AlIn₃SbPAs₂ [Cm, monoclinic] by DFT (PBEsol) → elastic Debye temperature θD 256.5 K
SnRu₄N₂O [P6̄m2, hexagonal] by DFT (PBEsol) (remark: without LO-TO splitting) → highest phonon wavenumber at q = 0 (without LO–TO splitting) 502 cm-1
Nb₃Ge₂Sn [P3m1, trigonal] by r²SCAN+SOC → average volume per atom 21.7 Å³ per atom
AlIn₂ [C2/m, monoclinic] by r2SCAN meta-GGA → D(E) averaged from about 0.2 eV below to about 0.2 eV above EF 0.420 states/eV per atom
VAu₃Se₄ [P4̄3m, cubic] by r²SCAN+rVV10 → directional harmonic mean hole mass ⟨1/mh*⟩⁻¹ 0.387 m₀
AlPdZr [Imma, orthorhombic] by AM05 (remark: doubtful: a missing or small moment may come from starting with too little spin, or none) → D(E) averaged from about 0.4 eV below to about 0.4 eV above EF 0.976 states/eV per atom
Na₃Fr₂I₅ [C2/m, monoclinic] by HISS → average volume per atom 44.7 Å³ per atom
RuNbSi [P6̄m2, hexagonal], (101̄0)-plane biaxial strain: +3%, cell clamped out of plane by r2SCAN meta-GGA → lowest ω_opt(Γ) (< 0 if imaginary) 111.9 cm-1
AlGaB₂N₄ [R3m, rhombohedral] by DFT (PBEsol) → elastic stiffness constant C13 107.3 GPa, elastic stiffness constant C33 677.8 GPa, elastic stiffness constant C44 115.7 GPa, isotropic Poisson ratio (VRH) 0.270, Vickers hardness (empirical model) 20.60 GPa, speed of sound (longitudinal, polycrystalline) 10.01 km s⁻¹
Al₄Pt [R3̄m, rhombohedral] by DFT (PBEsol) → bulk modulus B 107 GPa
Bi₅In₂Ga₃ [I4̄m2, tetragonal] by DFT (PBEsol) → average volume per atom 34.2 Å³ per atom
PdAgMn₄Nb₆ [I4/mmm, tetragonal] by SevenNet-0 (machine-learned potential) → E_f -0.08 eV/atom
GaInTi₂ [P4/mmm, tetragonal], same cell size and shape as Ti₂InAl by LAK → calculated band-gap energy 0.00 eV
Sc₂La₆SO [Fm3̄m, cubic] by MACE-MPA-0 (machine-learned potential) → average volume per atom 29.9 Å³ per atom
Mg3Zn3S2Te3Se [Cm] by N12-SX → calculated band-gap energy 2.58 eV
BiSnAu [F4̄3m, cubic] by DFT (PBEsol) → density 10.97 g/cc, nearest-neighbor distance averaged over all atoms 2.955 Å, length of lattice vector a 6.824 Å, ⟨d⟩ from the Au site to its 8 NNs 2.955 Å